First-principles data

When Ti$_{2}$NiRhSb$_{2}$ (space group R3m, no. 160) is calculated with DFT (r2SCAN), the mean Bader charge (Ti) is 1.41 e, the mean Bader charge (Ni) is -0.84 e, the mean Bader charge (Rh) is -1.28 e and the mean Bader charge (Sb) is -0.35 e.

When FeTiMoO$_{6}$ (space group P4$_{2}$nm, no. 102) is calculated with r2SCAN+U, the electrons per atom (filled shells, Fe 3d) is 6.1, the band centre from the valence band top (filled shells, Fe 3d) is -3.74 eV, the electrons per atom (filled shells, Ti 3d) is 1.9, the band centre from the valence band top (filled shells, Ti 3d) is -4.65 eV, the electrons per atom (filled shells, Mo 4d) is 3.3 and the band centre from the valence band top (filled shells, Mo 4d) is -5.71 eV.